{"compound": "orthorhombic BaCu2Bi4", "space_group": "Cmmm, No. 65", "system": "(010) biaxial strain, ε = -0.8%", "method": "r2SCAN+D3(BJ)", "lattice constant a [Å]": 4.581, "unit-cell edge length b [Å]": 18.36, "cell parameter along the c axis [Å]": 4.611, "density [g/cm³]": 9.419, "mean nearest-neighbor separation [Å]": 2.847, "minimum first-shell distance around Cu [Å]": 2.539}
{"compound": "rhombohedral Sn2Hg2SeTe3", "space_group": "R-3m, No. 166", "method": "r²SCAN", "lattice constant a [Å]": 4.338, "cell parameter along the c axis [Å]": 42.50, "density [g/cm³]": 7.913, "mean nearest-neighbor separation [Å]": 3.024}
{"compound": "trigonal Hf10Ga6N", "space_group": "P-31m, No. 162", "method": "r²SCAN", "lattice constant a [Å]": 7.924, "cell parameter along the c axis [Å]": 5.655, "density [g/cm³]": 11.97, "mean nearest-neighbor separation [Å]": 2.576}
{"compound": "tetragonal Ti2CrCoPt2Al2", "space_group": "P-4m2, No. 115", "method": "GGA-PBEsol", "lattice constant a [Å]": 4.243, "cell parameter along the c axis [Å]": 6.044, "density [g/cm³]": 9.932, "mean nearest-neighbor separation [Å]": 2.594}